DFT results

| Compound | Symmetry | Theory | Result |
|---|---|---|---|
| CaCuAu | C2/m | r2SCAN meta-GGA | Cu–Cu nearest-neighbor distance 2.43 angstrom; closest Cu–Au contact distance 2.59 angstrom; closest Ca–Cu contact distance 3.02 angstrom |
| La2YNi2 | Cmmm, orthorhombic | r2SCAN meta-GGA | Ni–Ni nearest-neighbor distance 2.59 angstrom; closest La–Ni contact distance 2.89 angstrom; closest Y–Ni contact distance 2.89 angstrom |
| CaNi2O4 | P2/c, monoclinic | r2SCAN+U | closest Ni–O contact distance 1.86 angstrom; closest Ca–O contact distance 2.29 angstrom |
| ordered Rb0.5Na0.5CeS2 | Imma, orthorhombic | r2SCAN+rVV10 | closest Ce–S contact distance 2.84 angstrom; closest Na–S contact distance 3.12 angstrom; closest Rb–S contact distance 3.18 angstrom |
| FrYSiS4 | P212121, orthorhombic | r2SCAN+rVV10 | closest Si–S contact distance 2.10 angstrom; closest Y–S contact distance 2.76 angstrom; closest Fr–S contact distance 3.48 angstrom |
| K3La2ScTe6 | C2/m | r2SCAN+rVV10 | closest Sc–Te contact distance 3.00 angstrom; closest La–Te contact distance 3.22 angstrom; closest K–Te contact distance 3.45 angstrom |
| Ca2MgBr6 | C2/m | r2SCAN+rVV10 | closest Mg–Br contact distance 2.67 angstrom; closest Ca–Br contact distance 2.87 angstrom |
| Pu3TeBr7 | P3m1 | r2SCAN+rVV10 | closest Pu–Br contact distance 2.88 angstrom; closest Pu–Te contact distance 3.04 angstrom |
| K3TbY2S6 | C2/m, monoclinic | r2SCAN+rVV10 | closest Y–S contact distance 2.76 angstrom; closest Tb–S contact distance 2.77 angstrom; closest K–S contact distance 3.16 angstrom |
| Nb4MoSb4 | I4/m | r2SCAN meta-GGA | closest Nb–Sb contact distance 2.79 angstrom; closest Nb–Mo contact distance 2.90 angstrom |
| InTi4Te8 | R3m, rhombohedral | r2SCAN+rVV10 | closest Ti–Te contact distance 2.71 angstrom; closest In–Te contact distance 2.74 angstrom |
| NaBi2MnO6 | R3, rhombohedral | r2SCAN+U | closest Mn–O contact distance 1.90 angstrom; closest Na–O contact distance 2.22 angstrom; closest Bi–O contact distance 2.27 angstrom |
| Rb2IF5 | P-1, triclinic | r2SCAN meta-GGA | closest I–F contact distance 2.03 angstrom; closest Rb–F contact distance 2.68 angstrom |
| Pt11Al5 | P2/m | r2SCAN meta-GGA | closest Pt–Al contact distance 2.51 angstrom; Pt–Pt nearest-neighbor distance 2.72 angstrom |
| La2Ag2Au3 | Cmcm, orthorhombic | r2SCAN meta-GGA | Au–Au nearest-neighbor distance 2.69 angstrom; closest Ag–Au contact distance 2.74 angstrom; closest La–Au contact distance 3.13 angstrom |
| Cs3Pb2NpTe6 | C2/m, monoclinic | r2SCAN+rVV10 | closest Np–Te contact distance 3.02 angstrom; closest Pb–Te contact distance 3.24 angstrom; closest Cs–Te contact distance 3.75 angstrom |
| VO2(IO3) | Cc | r2SCAN+rVV10 | closest V–O contact distance 1.59 angstrom; closest I–O contact distance 1.76 angstrom |
| HfPd4Zn2Ga | P4/mmm, tetragonal | r2SCAN meta-GGA | closest Pd–Ga contact distance 2.66 angstrom; closest Pd–Zn contact distance 2.66 angstrom; closest Hf–Pd contact distance 2.74 angstrom |
| ordered ScMg1.5Zn0.5Au | P-4m2, tetragonal | r2SCAN meta-GGA | closest Sc–Au contact distance 2.84 angstrom; closest Sc–Zn contact distance 2.84 angstrom; closest Mg–Au contact distance 2.86 angstrom; Mg–Mg nearest-neighbor distance 2.92 angstrom |
| calcium monosilicide (CaSi) | Pnma, orthorhombic | r2SCAN meta-GGA | Si–Si nearest-neighbor distance 2.43 angstrom; closest Ca–Si contact distance 3.07 angstrom |
| Y2ZrIr4Ga3 | P-4m2, tetragonal | r2SCAN meta-GGA | closest Ir–Ga contact distance 2.47 angstrom; closest Zr–Ir contact distance 2.64 angstrom; closest Y–Ga contact distance 3.12 angstrom |
| Mg2Au3Zn4 | C2/m, monoclinic | r2SCAN meta-GGA | Zn–Zn nearest-neighbor distance 2.67 angstrom; closest Au–Zn contact distance 2.69 angstrom; closest Mg–Au contact distance 2.74 angstrom |
| Pd8CuAu3 | P1 | r2SCAN meta-GGA | closest Cu–Au contact distance 2.71 angstrom; Pd–Pd nearest-neighbor distance 2.71 angstrom |
| Rb3Pa2UAs6 | C2/m, monoclinic | r2SCAN+rVV10 | closest U–As contact distance 2.83 angstrom; closest Pa–As contact distance 2.85 angstrom; closest Rb–As contact distance 3.51 angstrom |
| americium(II) bromide (AmBr2) | Pnma, orthorhombic | r2SCAN+rVV10 | closest Am–Br contact distance 3.02 angstrom |
| FeH2I5 | P21/m, monoclinic | r2SCAN+U+rVV10 | closest H–I contact distance 1.62 angstrom; closest Fe–I contact distance 2.49 angstrom |
| ordered SrGe0.5Si0.5 | P21/m, monoclinic | r2SCAN meta-GGA | closest Ge–Si contact distance 2.56 angstrom; closest Sr–Si contact distance 3.26 angstrom |
| Cs2MgF4 | I4/mmm | r2SCAN meta-GGA | closest Mg–F contact distance 1.97 angstrom; closest Cs–F contact distance 2.97 angstrom |
| Sc5Ir4Ga | P4/mmm, tetragonal | r2SCAN meta-GGA | closest Sc–Ir contact distance 2.76 angstrom; closest Sc–Ga contact distance 2.88 angstrom |
| Ni3Pt4Cu | Pmma, orthorhombic | r2SCAN meta-GGA | closest Ni–Pt contact distance 2.58 angstrom; closest Pt–Cu contact distance 2.62 angstrom |
| C10H16AgF6N4P | C2/c, monoclinic | r2SCAN+rVV10 | closest C–H contact distance 1.08 angstrom; closest C–N contact distance 1.35 angstrom; closest P–F contact distance 1.61 angstrom; closest Ag–C contact distance 2.07 angstrom |
| Cs2Pb3F8 | C2/m | r2SCAN meta-GGA | closest Pb–F contact distance 2.40 angstrom; closest Cs–F contact distance 2.95 angstrom |